Computed values

* monoclinic Rb$_2$SmAcSe$_4$ (P2/m, #10): r2SCAN+rVV10 valence-band separation E$_{v1}$ − E$_{v2}$ 0.00 eV
* monoclinic Co$_5$Rh (C2/m, #12): r2SCAN elastic stiffness constant C$_{11}$ 315 GPa, elastic stiffness constant C$_{12}$ 167 GPa, elastic stiffness constant C$_{13}$ 151 GPa, elastic stiffness constant C$_{22}$ 278 GPa, elastic stiffness constant C$_{23}$ 179 GPa, elastic stiffness constant C$_{33}$ 306 GPa
* ZnP4O11 (P21/c): r2SCAN nearest-neighbour P–O distance 1.46 Å, nearest-neighbour Zn–O distance 2.03 Å
* tetragonal Ca$_2$Mg$_5$As$_3$N$_2$ (I4/mmm, #139): r2SCAN heat of formation -1.02 eV/atom
* Sc2SiP (Cmcm): r2SCAN Sc 3d electron count per atom (filled states) 1.9, mean energy of the filled scandium 3d states measured from the Fermi level -2.36 eV, Si 3p electron count per atom (filled states) 3.1, mean energy of the filled silicon 3p states measured from the Fermi level -3.26 eV, P 3p electron count per atom (filled states) 4.1, mean energy of the filled phosphorus 3p states measured from the Fermi level -2.89 eV
* MgH4S2I2 (Cmm2): r2SCAN+rVV10 a-axis hole mass m$_h$,a 0.48 mₑ, b-axis hole effective mass 1.6 mₑ, m$_h$* (∥ c) 3.2 mₑ
* orthorhombic POCl$_3$ (Pnma, #62): HSE06 calculated minimum vertical gap between the valence and conduction bands 6.17 eV, calculated band gap including spin-orbit coupling 6.17 eV
* triclinic Zn$_3$Mn$_2$Ta$_4$O$_{16}$ (P1, #1): r2SCAN+U elastic stiffness constant C$_{24}$ 10.7 GPa, elastic stiffness constant C$_{25}$ -9.0 GPa, elastic stiffness constant C$_{26}$ -14.0 GPa, elastic stiffness constant C$_{34}$ 14.1 GPa, elastic stiffness constant C$_{35}$ -9.0 GPa, elastic stiffness constant C$_{36}$ -4.4 GPa
* triclinic Li$_2$Ag$_4$P$_6$O$_{18}$·2H$_2$O (P$\bar{1}$, #2): r2SCAN shifted to the HSE06 gap photon energy at which the direct absorption coefficient reaches 1 μm⁻¹ 5.29 eV, calculated absorption onset relative to the band gap 0.98 eV, photon energy at which the direct absorption coefficient reaches 10 μm⁻¹ 7.45 eV, direct absorption coefficient at 589 nm 0.00 per μm, ideal solar conversion efficiency of a 0.5 micron thick PV cell without phonon-assisted absorption 0.0 %
* hexagonal PbTe (P6$_3$/mmc, #194): r2SCAN+rVV10 electron mass m* in the basal (ab) plane 0.97 mₑ, m$_e$* along c 1.1 mₑ; vs lab value: PbTe (halite, Fm-3m): electron mass = 0.21 m_e (density-of-states)
* monoclinic Er$_2$Mo$_3$Si$_4$ (P2$_1$/c, #14): r2SCAN unscreened intraband plasma energy 1.56 eV, smallest principal Drude plasma energy ħω_p 1.44 eV, lowest plasmon excitation energy 19.11 eV, fraction of incident sunlight absorbed by an opaque specimen 48 %, visible light transmittance of a 10 nm film 24 %, spectral width of the hyperbolic regime 0.00 eV
* monoclinic SrBeF$_4$ (P2$_1$/c, #14): r2SCAN elastic stiffness constant C$_{44}$ 28.4 GPa, elastic stiffness constant C$_{55}$ 19.1 GPa, elastic stiffness constant C$_{66}$ 38.8 GPa, elastic stiffness constant C$_{15}$ -9.8 GPa, elastic stiffness constant C$_{25}$ 1.2 GPa, elastic stiffness constant C$_{35}$ -7.4 GPa
* trigonal Li$_2$Ba$_3$TaO$_6$ (P$\bar{3}$m1, #164): r2SCAN spectral width of the hyperbolic regime 0.54 eV, average interband dielectric loss factor ε″ over the 800–2500 nm band 0.91
* monoclinic K$_3$NaCe$_2$O$_6$ (C2/m, #12): r2SCAN effective mass of electrons along the crystallographic a axis 17 mₑ, m$_e$* along b 18 mₑ
* trigonal Ba$_3$SrRe$_2$N$_6$ (P$\bar{3}$m1, #164): r2SCAN nearest-neighbour Re–N distance 1.78 Å, nearest-neighbour Sr–N distance 2.57 Å, nearest-neighbour Ba–N distance 2.75 Å
* Se2IBr (C2/c): r2SCAN+rVV10 energy above the convex hull 84 meV per atom, atomization energy per atom 2.05 eV/atom, ρ$_{calc}$ 4.18 g/cm^3, formation energy with SOC 0.032 eV/atom